DFT results

compound & space group & system & functional & result \\
\hline
(001)-oriented GaTa13CsTe4 surface & #47 & - & r²SCAN & surface energy 0.2 J/m² \\
tetragonal ordered Sn$_{0.2}$Si$_{0.8}$ & I4$_1$/a & - & r2SCAN+rVV10 & density 3.41 g/cm³; energy above competing phases 68 meV/atom; cohesive energy 4.48 eV/atom \\
ScTa2O6 & P321 & - & r²SCAN & volume 12 Å³ per atom \\
hexagonal Ta$_2$N$_3$ & P6$_3$/mmc & (0001) face & r²SCAN & surface energy 0.0 J/m² \\